Simulation summary

Crystal; Symmetry; Case; Method; Remark; Result
tetragonal Al6CuNi3Ru2; P4mm; point defect Cu_Ru^0 (site 2 of 2), 48-atom cell; WC; -; DOS within ~0.4 eV of E_F 0.374 states/eV per atom
(1 1 0) monoclinic Al3Ga7 surface; C2/m; 15.3 Å film; SOGGA; -; vacuum work function 4.23 eV
LaPt2Ni3; P6/mmm; -; PET-OMat-S (machine-learned potential); -; "G_Hill 61.75 GPa; Hill-averaged Young's modulus 162.3 GPa; c11 214.2 GPa; c12 111.5 GPa; c13 96.76 GPa; c33 277.0 GPa"
In4SnTe5; I4/mmm; (100) surface, 6.6 Å film; DFT-HSE06; -; DOS within ~0.2 eV of E_F 0.322 states/eV per atom
V3W3Mo2; Immm; (100) surface, 7.7 Å film; r2SCAN+rVV10+SOC; -; surface energy γ 3.96 J m-2
tetragonal Al2NiRhLa; P4/nmm; -; MACE-MPA-0 (machine-learned potential); without LO-TO splitting; ω_max(Γ) 301 1/cm
(10-11) rhombohedral Ni3Co2 surface; R-3m; 8.4 Å film; DFT-PBEsol; -; "DOS within ~0.2 eV of E_F 1.283 states/eV per atom; DOS spin polarization near E_F -75.80 %; maximum local spin moment 1.886 Bohr magnetons"
Ag2HgSnSe2Te2; C2; Cu substituting for Ag, 1 in 8; DFT (LDA); doubtful: it includes the strain energy of another functional's geometry; substitution energy E_sub -0.20 eV